With PBEsol, we obtain for the (110) facet of indium titanium fluoride InTiF₄ (P4̄3m) (7.2 Å thick layer) a largest spin moment on one atom of 0.777 μB.
With PBEsol, we obtain for GaInB₆N₄P₄ (Cm) a density of 3.862 g/cm³, a mean distance to the nearest neighbour of 1.682 Å, a lattice constant a of 12.61 Å, a lattice constant b of 2.895 Å, a lattice constant c of 10.13 Å and a β of the conventional cell of 92.81 °.
With r²SCAN+D3(BJ), we obtain for an ultrathin sheet of 1T-TiSe₂ (4-layer stack) a density of states within about 0.2 eV of the Fermi level of 0.225 states/eV per atom.
Calculations on BiSb₃Se₃Te₃ (Cm) with PET-OMat-S (machine-learned potential) (remark: without LO-TO splitting) yield a top optical phonon of 183 cm⁻¹.
Calculations on the (001) facet of rock-salt BaO (Fm3̄m) (16.8 Å thick layer) with LDA (remark: doubtful: it includes the strain energy of another functional's geometry) yield a surface energy of 0.46 J/m².
Calculations on the (100) facet of iron tin arsenide FeSnAs (Pmn2₁) (4.5 Å thick layer) with PBEsol (remark: doubtful) yield a surface energy of 1.24 J/m².
When Si (Fd-3m) is measured, the band gap is 1.11 eV (diamond, 298 K). With r2SCAN, we obtain for diamond cubic Si (Fd-3m) a computed widest gap near the Fermi level of 0.768 eV and a computed gap between filled and empty levels of 0.768 eV.
Calculations on a substitutional Cd impurity at the Al site (site 2 of 3) in intermetallic MoAl₅ (P6₃22) (substitution level 1/30) with LDA (remark: doubtful: it includes the strain energy of another functional's geometry) yield a substitution energy of 1.22 eV.